MGGAC gives a two-dimensional (2D) nanosheet of Zr<sub>3</sub>S<sub>5</sub>Te (P31m, no. 157) (2L) an ionization potential of 6.6 eV.
rVV10 gives a two-dimensional (2D) nanosheet of InGeS<sub>3</sub> (C2/m, no. 12) (2L) an ionization potential of 6.1 eV.